Simulation summary

Within r2SCAN, TiVGeC [P6₃mc] is found to have a magnetisation of 0.11 T and a spin polarisation at Fermi level of -1 %. Within r²SCAN+rVV10, K₃NaU₂S₆ [C2/m] is found to have a magnetisation of 0.15 T and a spin polarisation at Fermi level of 100 %.